Simulation summary

Crystal  System  Theory  Remark  Result
gaseous ZrEt  -  PBE0-D3(BJ)  a ground state's spin is unsure  Zr-L bond length (L bound through C) 2.142 Å; IAO partial charge of the central Zr atom 0.28 e; Bader charge of the central Zr atom 0.52 e
gaseous Zr(iPr)Cl3  -  PBE0-D3(BJ)  -  Zr-L bond length (L bound through C) 2.175 Å; Zr-L bond length (L bound through Cl) 2.336 Å; IAO partial charge of the central Zr atom 1.30 e; Bader charge of the central Zr atom 2.28 e
gaseous Zr(nBu)(NMe2)3  -  PBE0-D3(BJ)  -  Zr-L bond length (L bound through C) 2.271 Å; Zr-L bond length (L bound through N) 2.036 Å; IAO partial charge of the central Zr atom 1.35 e; Bader charge of the central Zr atom 2.32 e
gaseous ZrMeCl  name: chloro(methyl)zirconium  ωB97X-D3(BJ)  a ground state's spin is unsure  r(Zr-C) 2.204 Å; r(Zr-Cl) 2.358 Å; θ_C-Zr-Cl 126 °
gaseous Zr(vinyl)Cl3⁻  doublet, anion of: trichloro(vinyl)zirconium  ωB97X-D3(BJ)  -  center–ligand internuclear distance R(Zr–C) 2.209 Å; shortest centre–ligand Zr–Cl bond distance 2.430 Å; longest Zr–Cl distance from the central atom to a ligand 2.436 Å; smallest C–Zr–Cl valence angle 100 °; max. bond angle C-Zr-Cl 117 °; smallest angle subtended at zirconium by two bonded chlorine atoms 105 °